{"compound": "TeSe3O12", "space_group": "P2", "system": "shear strain of +1.5% between the [001] and [010] directions", "method": "CHGNet 0.3.0 (machine-learned potential)", "strain energy per atom [meV atom⁻¹]": 0.287, "shear stress [GPa]": 0.534}
{"compound": "KNaCdTe2", "space_group": "I-4m2", "method": "r2SCAN+D3(BJ)", "remark": "without LO-TO splitting", "ω_max(Γ) [cm-1]": 218}